We ran r²SCAN on CuIn<sub>2</sub> (P4/mmm, #123) and found that its formation energy from the elements is -0.02 eV per atom.

We ran r²SCAN on potassium methanoate (Cmcm, #63) and found that its ion-clamped dielectric constant is 2.18, its minimum optical phonon frequency at q = 0 is 75 cm^-1 and its ω<sub>max</sub>(Γ) with LO–TO splitting is 2931 cm^-1.

When LiPdAl<sub>2</sub> (Fm-3m, #225) is calculated with linear response in PBEsol, the λ is 0.27.

When NaCu<sub>2</sub>NbS<sub>4</sub> (P-42m, #111) is calculated with r²SCAN+rVV10, the formation energy from the elements is -0.86 eV per atom.

We ran rev-vdW-DF2 on SnGeOF<sub>2</sub> (C2/m, #12) and found that its magnetization M is 0.00 μB per atom.

We ran r²SCAN, static, by perturbation theory on Li<sub>3</sub>VS<sub>4</sub> (I-42m, #121) and found that its static powder d<sub>eff</sub> is 14.57 pm/V and its largest static nonlinear optical coefficient d for parallel polarisations is 19.91 pm/V.

We ran r²SCAN on chalcopyrite BeGeP<sub>2</sub> and found that its formation energy from the elements is -0.34 eV per atom.

When LiRu2Ir (P3m1) is calculated with r²SCAN, the electrical resistivity at 300 K is 11.4 μΩ cm.

When 2H-WSe2 (P63/mmc) is calculated with r²SCAN, the magnetization M is 0.00 μB per atom.

We ran r²SCAN on Ca<sub>2</sub>NiHg (Cmcm, #63) and found that its V/N is 25.3 Å³/atom.

When Gd<sub>2</sub>SnSe<sub>2</sub>I<sub>4</sub> (P-3m1, #164) is calculated with r²SCAN+rVV10, the formation energy from the elements is -1.41 eV per atom.

When Ti<sub>2</sub>InC MAX phase is calculated with GGA-PBEsol, the Allen–Dynes logarithmic average frequency is 30.7 meV and the λ × mean-squared phonon energy is 206 meV².